r²SCAN+rVV10 run on Al2SiO5 (amorphous), reaction Al-O + HCl → Al-Cl + H-O of one molecule with one Al-O bond, one site selected for a low-lying transition state and product, d(Al–O) = 1.7 Å, ∠Al–O–Al = 126°, attacked Al with 4 O neighbors, leaving O with 2 Al (remark: this method missed its lab check on reaction energies; a learned potential made the glass; other bonds change too; the search is unsure in glasses with a metal; the molecule falls apart with no barrier; the attacked bond doesn't fully break) finished: free energy of reaction (each gas at 1 bar, 25 °C) = -0.57 eV, free energy of reaction (each gas at 1 bar, 400 °C) = 0.04 eV, free energy of reaction (each gas at 1 bar, 900 °C) = 0.82 eV
rev-vdW-DF2 run on gaseous AlC10H17, the monomer of Al3(C5Me5)3H6, from the crystal with space group Pna21, 4 formula units per primitive cell finished: dipole moment = 2.30 D
r2SCAN run on quartz-type germanium dioxide, Se-for-O substitution (remark: a lower state may be missing) finished: unpaired electrons (charge +4) = 0.0
LAK on r²SCAN geometries run on amorphous In-Ga-Zn oxide (In:Ga:Zn = 3:2:1), Ga atom (bonded to 4 O; 3.19 Å from the defect) at an O vacancy (charge +2; the missing O was bonded to 1 In and 2 Ga; nearest metals In at 2.2 Å, Ga at 2.4 Å, Ga at 3.2 Å, In at 3.7 Å and Ga at 3.8 Å) (remark: such values missed their lab check; a learned potential made the glass) finished: quadrupole coupling C_Q of ⁷¹Ga = 21.6 MHz
r²SCAN+rVV10 run on bare Ta(110), surface Ta atom (bonded to 10 Ta, and to N of the adsorbate; 0.3 Å above the adsorbate-free surface's top heavy atom; one of 4 alike) beside the adsorbed product of the step Ti(NMe2)4 → Ti(NMe2)3* + NMe2*, coverage 0.81 per nm² (remark: the product may have lower forms) finished: shortest bond length Ta-Ta = 2.81 Å, longest bond length Ta-Ta = 3.46 Å, bond length Ta-N (to the adsorbate) = 2.24 Å
r2SCAN run on amorphous In-Ga-Zn oxide (In:Ga:Zn = 5:1:3), Zn atom (bonded to 4 O; 3.68 Å from the defect) at an O vacancy holding one H (charge -1; as H on metal; the missing O was bonded to 2 In, 1 Ga and 1 Zn; nearest metals Ga at 1.8 Å, In at 2.1 Å, In at 2.2 Å, Zn at 2.2 Å and In at 3.5 Å) (remark: such values missed their lab check; a learned potential made the glass; it may ionize in a larger cell; metals trap two of the electrons, and in HSE06 such forms are almost never as stable as charge +1) finished: quadrupole coupling C_Q of ⁶⁷Zn = 16.7 MHz, field-gradient asymmetry η = 0.65
HSE06 run on Si-for-Ti substitution in the TiN(001)/a-HfO2/TiN(001) stack, electrode termination layer at interface 1, bonded to 5 N and 1 O atoms, sheet density 8.6×10¹³/cm² (remark: one site in one model; a hybrid's energy for a metal is a doubtful reference; not checked against measurements) finished: formation energy at the electrode's Fermi level (against Si and hcp Ti) = 3.72 eV
r²SCAN-D4//ωB97X-D3(BJ) run on gaseous RhH(acac)(SH), acac: acetylacetonate finished: energy of the triplet relative to the singlet = 33.3 kJ/mol
HSE06 run on AlN (aluminum nitride), Pt-for-Al substitution, charge 0, spin 3/2, about C3v symmetry, nucleus: N with 3 Al at 1.87 to 1.88 Å and 1 Pt at 2.09 Å, 2.09 Å from the atom with the most spin, mean of 3 alike finished: principal ¹⁴N hyperfine value (smallest in size) = 4.03 MHz, principal ¹⁴N hyperfine value (middle in size) = 4.68 MHz, principal ¹⁴N hyperfine value (largest in size) = 13.8 MHz, core-polarization part of the isotropic ¹⁴N hyperfine coupling = -4.72 MHz
r²SCAN ΔSCF on r²SCAN+rVV10 geometries run on TiN(111) with a complete NH monolayer at the would-be N positions, N atom (in F2HN, which has no bond to the surface; bonded to H and 2 F; donating an H bond to N) of reacted NF3 (split into F2HN (with H from the slab, with no bond to the surface) and F (on Ti)), 1.08 nm⁻² coverage (remark: its lab check passed, but had no case like this; an idealized termination; other products may be lower) finished: initial-state part of the N 1s shift (relative to the substrate's own line) = 4.23 eV
r²SCAN-D4//ωB97X-D3(BJ) run on Cr(CO)5⁻ formation through loss of neutral C2H4 in DEA to gaseous Cr(C2H4)(CO)5 (remark: not checked against measurements) finished: thermochemical threshold energy at 0 K = -1.18 eV
HSE06 run on Si (silicon), substitutional S atom, charge +1, spin 1/2, about Td symmetry, nucleus: Si with 4 Si at 2.34 to 2.37 Å, 2.34 Å from the atom with the most spin, mean of 12 alike finished: net spin on the atom (in its Voronoi cell) = 0.009 electrons, net s spin on the atom (in its PAW sphere) = -0.001 electrons, net p spin on the atom (in its PAW sphere) = -0.002 electrons, net d spin on the atom (in its PAW sphere) = 0.002 electrons
PBEsol ΔSCF on r²SCAN+rVV10 geometries run on hydroxylated anatase TiO2(001) at a terminal OH coverage of 4.7 nm⁻², C atom (bonded to 3 H and S) of intact adsorbed MeSH, 0.78 nm⁻² coverage (remark: not checked against measurements; the real surface's full reconstruction is left out) finished: core-level C 1s binding-energy shift (relative to C bonded to 3 H and S in gaseous MeSH) = -0.86 eV
r²SCAN on HSE06 geometries run on ZnO (zinc oxide), Cu-for-Zn substitution complexed with a N-for-O substitution, charge +3, spin 1/2, about Cs symmetry, nucleus: O with 4 Zn at 1.91 to 2.10 Å, 4.01 Å from the atom with the most spin (remark: may be spin-contaminated) finished: quadrupole coupling eQVzz/h of ¹⁷O = -0.94 MHz, net spin on the atom (in its Voronoi cell) = -0.008 electrons
RPBE run on Al3Sc (scandium trialuminide) (space group Pm-3m, #221), L12, pulled along [210], free to relax laterally and in shear (remark: the same calculation in r2SCAN missed its lab check) finished: ideal tensile strength (first peak of the true stress) = 10.0 GPa
r2SCAN run on an extra Ni atom in amorphous Hf2Si2O5N2, charge +2, mean over cells' lowest sites (remark: a learned potential made the glass) finished: Bader charge of Ni = 1.23 e, net spin moment = 2 μB
RPBE//rev-vdW-DF2 run on HCOOH* → CHOH* + O* on Ru(10-15) with 2.4 Me-amd per nm², 1.69 nm² cell, Me-amd: N,N'-dimethylacetamidinate (remark: the clean surface was searched harder than the layer; the clean surface's cell may differ in width) finished: energy of the transition state less that on the clean surface, both relative to the gas = 1.16 eV
harmonic transition-state theory on optB88-vdW//rev-vdW-DF2 run on reaction SiH4* → SiH3* + H* on Ni-terminated δ-Ni2Si(100) (axes b < a < c) precovered with 5.7 CO per nm², lateral cell area: 1.05 nm² (remark: the same calculation in rev-vdW-DF2 missed its lab check on clean surfaces' barriers; the layer rearranges into a higher form than its reference, and a lower one may exist; no saddle was found on the path) finished: log10 of the backward rate constant in s⁻¹ (300 °C, per site at unit coverages) = 13.1, log10 of the reaction probability per collision from the gas (300 °C, if the layer doesn't block it) = 0.0
ωB97M-V/SMD//B3LYP-D4 with 12 explicit outer waters plus a DLPNO-CCSD(T) correction found without them run on complexation reaction [Sc(C2O4)(H2O)5]⁺ + C2O4²⁻ → [Sc(C2O4)2(H2O)3]⁻ + 2 H2O in water, ligand, in any protonation state: oxalate (remark: the same calculation in ωB97M-V/SMD missed its lab check; the method's mean absolute error on like measurements is 2.3 log units) finished: log10 of the binding constant at 25 °C = 8.0
r²SCAN on HSE06 geometries run on alpha-alumina (space group R-3c, #167), Ga-for-Al substitution complexed with a H interstitial defect, charge 0, spin 1/2, about C3 symmetry, nucleus: Al with 6 O at 1.85 to 1.98 Å, 3.67 Å from the atom with the most spin, mean of 3 alike, the higher in isotropic coupling's size of 2 such (remark: this charge is never the stable one) finished: quadrupole coupling eQVzz/h of ²⁷Al = 2.08 MHz, net spin on the atom (in its Voronoi cell) = 0.002 electrons
r²SCAN+rVV10 on r²SCAN geometries run on Ga interstitial defect in hydrogenated amorphous silicon nitride with excess Si (SiN:H, 13 at.% H), electron chemical potential at midgap (remark: not checked against measurements; the glass is a bond-switching model) finished: most stable charge state = 1 e
r²SCAN molecular dynamics run on rearranged form of amorphous HfO2 with F, then modified (added HF: 1.7 per nm²), recoil ejection of HfF5 from the surface, kick along the outward normal to the group HfF5 as a whole with ligands that it shared with its neighbours, which has 1 Hf-O and 4 F-Hf bonds to the surface and whose Hf lies 1.84 Å below the highest atom, 1.19 nm² cell at 0 K, one trajectory after a recoil of 10.25 eV, the departing fragment being the kicked atoms with any ligands that hung on them, less any that have broken away (remark: may be off, as the trajectory didn't conserve energy well; a learned potential made the glass) finished: kinetic energy of the departing fragment along the normal (at 20.8 fs) = 8.00 eV, kinetic energy of the departing fragment along the normal (at 43.3 fs) = 5.28 eV, kinetic energy of the departing fragment along the normal (at 71.8 fs) = 3.64 eV, kinetic energy of the departing fragment along the normal (at 103.3 fs) = 3.20 eV, kinetic energy of the departing fragment along the normal (at 140.8 fs) = 2.33 eV, kinetic energy of the departing fragment along the normal (at 184.3 fs) = 1.56 eV
r2SCAN run on Pb diffusion in bulk Rh (remark: this method missed its lab check) finished: activation energy including any defect formation = 3.24 eV
r2SCAN run on AuSn (space group P63/mmc), NiAs-type structure finished: lattice constant a = 4.357 Å, lattice constant c = 5.607 Å; vs measured: a = 4.322, c = 5.523 Å (hP4)